| crystal | space group | case | method | remark | result |
|---|---|---|---|---|---|
| WSi2 | I4/mmm | He trapped at a vacancy of Si, He next to 9 Si and 5 W | RPBE on rescaled r²SCAN geometries | not checked against measurements | binding energy of interstitial He to the vacancy (positive if they attract, without zero-point energy) 3.58 eV; binding energy of interstitial He to the vacancy (positive if they attract, with zero-point energy from r2SCAN) 3.63 eV |
| c-BN | - | manganese-on-boron substitution, charge -1, spin 5/2, about Td symmetry, nucleus: B with 4 N at 1.56 to 1.57 Å, 4.42 Å from the atom with the most spin, mean of 12 alike | HSE06 hybrid DFT | - | quadrupole coupling eQVzz/h of ¹¹B -0.14 MHz; net spin on the atom (in its Voronoi cell) 0.001 electrons |
| alpha-Al2O3 | R-3c | zinc-on-aluminum substitution complexed with a germanium-on-aluminum substitution, charge -1, spin 1/2, about C3 symmetry, nucleus: O with 2 Al at 1.83 Å, 1 Ge at 1.99 Å and 1 Zn at 2.22 Å, 1.99 Å from the atom with the most spin, mean of 3 alike | r²SCAN on HSE06 geometries | this charge is never the stable one; in a test radical the isotropic part was over 25% off the all-electron value | isotropic ¹⁷O hyperfine coupling a -58.1 MHz; axial ¹⁷O hyperfine coupling b (A∥ = a + 2b) -9.62 MHz |
| CH3CH2I* dissociation to CH3CHI* + H* on C2H5/Ru(0001) with 4.9 C2H5 species/nm² | - | slab area 1.02 × 10⁻¹⁴ cm² per cell | harmonic transition-state theory on RPBE//rev-vdW-DF2 | the layer has a lower arrangement that the search missed; the barrier may be too high, as the path starts above the reactants' lowest state; the layer rearranges into a higher form than its reference, and a lower one may exist; the search may have missed a lower arrangement of the layer; may be too fast, as any rise to the separated fragments isn't counted; a reactant or product has no intact minimum; the reactant is unbound in this method, so this means little | log10 of the forward rate constant in s⁻¹ (200 °C) -7.9; log10 of the forward rate constant in s⁻¹ (300 °C) -4.4; log10 of the forward rate constant in s⁻¹ (400 °C) -1.9 |
| amorphous In-Ga-Zn oxide (In:Ga:Zn = 1:4:1) | - | In atom (bonded to 5 O; 3.08 Å from the defect) at interstitial H (charge -1; as H on metal; nearest metals Zn at 1.8 Å, In at 1.9 Å, Ga at 2.9 Å, Zn at 2.9 Å and In at 3.1 Å) | HSE06 on r²SCAN geometries | such values missed their lab check, which had only other elements; a learned potential made the glass; usually not the lowest form at this charge | quadrupole coupling C_Q of ¹¹⁵In 327 MHz |
| the third transition state in the aqueous cleavage of the Si-O bond of Si(OSiH3)2F-OSiH3 (a cluster model of SiO2) by NH2OH (by its O) | - | 3 further explicit waters, etchant at 1 mol/L, associative path; at this point: Si-O breaks | ωB97M-V/SMD//B3LYP-D4 | - | Si-O Wiberg bond order (bond to the leaving group) 0.18; intrinsic atomic orbital charge on the central Si 1.95 e; intrinsic atomic orbital charge on the leaving O -0.87 e |
| product complex of the gas-phase protolysis Al(CH3CH(CH3)O)(CH3)2 + CH3SH → Al(CH3S)(CH3)2 + CH3CH(CH3)OH | - | singlet spin state | r²SCAN-D4//ωB97X-D3(BJ) | not checked against measurements | enthalpy at 298 K relative to the separated reactants -59.8 kJ/mol |
| amorphous In-Ga-Zn oxide (In:Ga:Zn = 3:2:1) | - | O atom (bonded to 1 In and 3 Ga at 1.91 to 2.13 Å), defect-free, quenched sample 7 | r2SCAN meta-GGA | such values missed their lab check; a learned potential made the glass | quadrupole coupling C_Q of ¹⁷O 1.51 MHz; field-gradient asymmetry η 0.71 |
| ZnMgO2 | Pmc21 | fluorine interstitial, ordered structure, atoms exchanged with the bulk elements | HSE06 hybrid DFT | a lower state may be missing; the guest may have taken a host atom's site; not checked against measurements | formation energy with Fermi level at valence band top (charge +1) -1.91 eV |
| monoclinic ZrO2 | P21/c | Mg on Zr's site next to Nb on Zr's site, in its lowest form at each charge | DD-r²SCAN | its two charges lie on unlike sites or axes; not checked against measurements | transition level above valence band (-1/-2) 4.63 eV; pressure coefficient of the transition level's height above the valence band (-1/-2) 23 meV/GPa; pressure coefficient of the transition level's depth below the conduction band (-1/-2) -21 meV/GPa |
| an extra B atom in amorphous Ta2N | - | in one cell, at the most stable site, with nearby atoms Ta 2.30, Ta 2.40, Ta 2.43, Ta 2.43, Ta 2.46, Ta 2.47, Ta 2.48, Ta 2.83 Å away, without zero-point energy | r2SCAN meta-GGA | not checked against measurements; a most stable site has a host atom moved to another place, and a lower one may have been missed; a learned potential made the glass | solution energy at the most stable site (per atom, from α-rhombohedral B) -1.28 eV |
| Si0.5Ge0.5(100)-(2×1), with one H on each dimer atom | - | etch step H(g) → H (on the site's neighbour Si), with none of the surface's bonds parted (the first reaction of H• near the Ge-Si back bond of (*Ge)(*Si)GeH2; once the site has reacted with 1 H2), near the site: one Si that starts bonded to Si at 2.35, Si at 2.37, Si at 2.38 and Ge at 2.39 Å, 1.22 nm² cell | RPBE//r²SCAN+rVV10 | not checked against measurements; one random arrangement of the alloy | reaction energy (from the separated reactants to the product) -0.64 eV |
| gaseous Ga(CH2Ph)Cl2 | - | name: (benzyl)dichlorogallium | G0W0@ωB97X-D3(BJ)//ωB97X-D3(BJ) | not checked against measurements | binding energy of occupied level 20 (counted from the highest, with levels of like energy grouped) 24.3 eV; binding energy of occupied level 21 (counted from the highest, with levels of like energy grouped) 24.5 eV; binding energy of occupied level 22 (counted from the highest, with levels of like energy grouped) 24.9 eV; binding energy of occupied level 23 (counted from the highest, with levels of like energy grouped) 26.8 eV; binding energy of occupied level 24 (counted from the highest, with levels of like energy grouped) 27.2 eV; binding energy of occupied level 25 (counted from the highest, with levels of like energy grouped) 27.3 eV |
| W | Pm-3n | vacancy-mediated calcium diffusion, substitutional on the W site, paired with V_W | RPBE on r²SCAN geometries | not checked against measurements | migration barrier (along [010]) 3.98 eV; upper bound on the migration barrier (in all three dimensions) 4.58 eV; top of the highest hop in which the guest moves (above the lowest guest-vacancy pair) 3.67 eV; solute-vacancy binding energy (positive if they attract) 1.98 eV |
| borophosphosilicate glass (BPSG) with 3 B and 2 P atoms per 14 Si atoms (Si28B6P4O75 cell) | - | reaction B-O + H2S → B-SH + H-O of one molecule with one B-O bond, at one 1.37 Å bond of the attacked BO3 unit, selected for low transition-state energy, the leaving O bridging 1 B and 1 Si at an angle of 127° | rev-vdW-DF2 on r²SCAN+rVV10 geometries | not checked against measurements; the glass is a bond-switching model | energy of the molecule beside the bond before it reacts (relative to the free gas and the empty glass) -0.08 eV |
| Au adatom on free-standing monolayer MoSi2N4 | - | - | rev-vdW-DF2 | not checked against measurements | formation energy when neutral (from fcc Au) 2.94 eV |